Simulation summary

1. Au4OS (space group P-43m): revPBE me* 0.50 mₑ
2. TaTi2VO8 (space group Cm): PBE (remark: doubtful: the gap is so narrow that the bands may be inverted) me* 2.34 mₑ
3. CsKAgBiBr6 (space group F-43m), +1.5% equibiaxial strain in (110): PBEsol (remark: doubtful) me* 0.28 mₑ
4. zinc-blende AlAs (space group F-43m): RPBE me* 0.33 mₑ [measured: electron mass 0.35 m_e (zincblende, 300 K)]
5. AlB3N4 (space group Imm2), at 1.5 GPa: r²SCAN+D3(BJ) me* 0.62 mₑ
6. CaPbHf2O6 (space group P4/mmm): PBEsol (remark: doubtful) me* 0.47 mₑ
7. alpha-quartz SiO2: revPBE me* 0.73 mₑ [measured: SiO2 (amorphous): electron mass 0.5 m_e (film, tunnelling effective mass, thermally grown thin oxide, Fowler-Nordheim tunnelling)]
8. CrMoO6 (space group P21/m): PBE me* 1.65 mₑ